DFT results

Pt₆SeS₅Te₆ (P31m, trigonal) was studied in r²SCAN+D3(BJ), where its formation energy from the elements equals -0.39 eV/atom.

Within PBE, a slab model of the (100) surface of titanium oxide (TiO₂) (about 9 Å thick, with Te for the outermost O) is found to have a vacuum work function of 4.63 eV.